orthorhombic NiErO$_3$, (11-3) surface; r²SCAN; surface energy 1.6 J/m2